formula & symmetry & case & theory & remark & result & lab value \\
\hline
ordered In1.5Al0.5F3 & No. 71 & - & HSE06 hybrid DFT & - & computed band gap 3.5 eV & - \\
CuMgBeInTe4 & No. 82 & H interstitial (H_i) & the study of a defect in DD-RSH-CAM (with r2SCAN+rVV10's lattice and size correction) & - & donor ionisation energy EC − ED calculated with DD-RSH-CAM 1.37 eV; defect acceptor level above the VBM (DD-RSH-CAM) 1.04 eV; distance of the deepest charge transition level from the closer band edge, calculated with DD-RSH-CAM 1.04 eV; E_f(H_i⁺) at the VBM (DD-RSH-CAM, relative to H2 gas) 1.00 eV & - \\
Ti4Ni3Pd9 & P-6m2 & (10-11) surface, no spin & r2SCAN meta-GGA & - & specific surface energy 2.0 J m-2 & - \\
Sc3Hf4Co4Cu3Sn3Sb4 & No. 44 & - & r2SCAN meta-GGA & - & formation energy per atom -0.6 eV/atom & - \\
Mn2FeOs2Ir & No. 123 & - & r2SCAN meta-GGA & - & volume 13 A^3/atom & - \\
Ca3MoO6 & No. 148 & - & r2SCAN+rVV10 & - & CB to CB+1 separation ΔE at the CBM k-point 0.19 eV; minimum VB1–VB2 splitting over states near the VBM 0.01 eV; mh* along the lightest direction 4.66 m_e; largest principal effective mass of holes 6.52 m_e; energy separation between the VBM and the opposite-spin valence band edge 0.00 eV; separation ΔE between the top valence band and the next lower band at the hole band edge 0.15 eV & - \\
Zn8TeSe7 & F-43m & - & r2SCAN meta-GGA & - & incompressibility 63 GPa & - \\
Y10Rh3Pd27 & No. 79 & - & r2SCAN meta-GGA & - & calculated density 9.89 g cm⁻³; E_hull (compound itself excluded from the hull) 29 meV per atom; E_coh 5.03 eV/atom; density of states at the Fermi energy 0.47 per eV per atom & - \\
Hf2GaAs3(001) surface & No. 115 & - & r2SCAN meta-GGA & on (001), C next to Hf, H to As & r2SCAN energy of CH4 fragments coadsorbed on neighboring sites 1.45 eV & - \\
Ag2CdGeO4 & No. 121 & - & r2SCAN meta-GGA & - & volume 15 A^3/atom & - \\
Na2ThI4Cl2 & No. 136 & - & HSE06 hybrid DFT & - & computed minimum vertical gap between the valence and conduction bands 3.94 eV & - \\
AgCd2GaTe4(102) surface & No. 121 & - & r2SCAN+rVV10 & - & specific surface energy 0.4 J m-2 & - \\
BaZrN2 & No. 129 & - & HSEsol & - & net magnetic moment μ 0.0 μ_B/atom & - \\
CdTe3 & No. 164 & - & r2SCAN+rVV10 & - & formation energy per atom 0.0 eV/atom & - \\
KInSe2(001) surface & No. 15 & atoms: as cut, against: water & r2SCAN+rVV10 & - & ionisation potential from a semi-local functional 5.43 eV; χ (semilocal DFT) 3.37 eV & - \\
Cu3ZnAlSnO6 & C2 & (100) surface & r2SCAN meta-GGA & - & specific surface energy 0.9 J m-2 & - \\
Hf10Ge9TeO40 & C2 & - & r2SCAN meta-GGA & - & formation energy per atom -2.8 eV/atom & - \\
CaAcAlHfO6 & No. 7 & - & HSE06 hybrid DFT & - & computed band gap 6.5 eV & - \\
HfTi2Nb2C4As & P63/mmc & rich: C & DFT (PBEsol) & - & γ (most stable face and termination, C-rich limit) 1.14 J m-2; electron work function for the energetically most favorable surface orientation and termination in the carbon-rich limit 5.39 eV & - \\
Na4IrO5 & No. 79 & - & r2SCAN meta-GGA & - & first-step weight loss due to O2 release 4.4 % & - \\
Bi3Mn2SbS8 & No. 8 & - & r2SCAN+rVV10 & - & formation energy per atom -0.6 eV/atom & - \\
TlRh2O4(102) surface & No. 62 & - & r2SCAN meta-GGA & perhaps lowered by a distortion & specific surface energy 0.9 J m-2 & - \\
Ca2P2Se6 & No. 148 & Si replacing P (SiP) & the study of a defect (r2SCAN+rVV10, against HSE06's band edges) & - & defect formation energy at mid-gap under the most favorable growth conditions 0.51 eV & - \\
Rb3GdHf2O4N2 & C2/m & (10-1) surface & r2SCAN meta-GGA & - & specific surface energy 0.6 J m-2 & - \\
NaCl-type hafnium carbide & - & - & r2SCAN meta-GGA & - & mean specific surface energy of the Wulff polyhedron 1.86 J m-2; percentage area of the main crystallographic form in the equilibrium habit 100 %; flatness of the equilibrium crystal shape 1; elongation ratio of the Wulff shape 1; equilibrium crystal shape (ECS) sphericity Ψ 0.81; energy of formation for a particle 5 nanometres in size -0.870 eV/atom & HfC (phase not stated): mean surface energy 2.13 J/m² (1723 K, multiphase equilibrium) \\
Zn2TeO5 & Cmcm & (010) surface & r2SCAN meta-GGA & - & specific surface energy 0.7 J m-2 & - \\
Pb4TeBr6 & No. 44 & - & r2SCAN+rVV10 & - & calculated density 7.04 g cm⁻³; E_hull (compound itself excluded from the hull) 28 meV per atom; E_coh 3.07 eV/atom & - \\
Tl(IO3)(SeO4) & No. 2 & - & r2SCAN+rVV10 & - & formation energy per atom -0.6 eV/atom & - \\
ordered In0.5Al0.5N & No. 122 & - & HSE06 hybrid DFT & - & computed minimum vertical gap between the valence and conduction bands 2.57 eV; bandgap calculated with spin–orbit coupling (SOC) 2.57 eV & In0.5Al0.5N (alloy, wurtzite, P63mc): optical gap 2.56 eV (film, sputtered on sapphire, degenerate n-type 10^20-10^21 cm-3, Burstein-Moss shifted) \\
InGaS3 & R3m & - & r2SCAN+rVV10 & - & G 23 GPa; modulus of elasticity 58 GPa & - \\
Sc3Ti13C14 & No. 221 & H interstitial (H_i) & r2SCAN meta-GGA & - & interstitial hydrogen binding energy 1.41 eV; effective volume of one added hydrogen atom -0.2 Å3; difference in total cell magnetic moment (with minus without one interstitial H atom) 0.00 μB & - \\
ScNiAl2(010) surface & No. 63 & without spin polarization & r2SCAN meta-GGA & - & workfunction 3.2 eV & - \\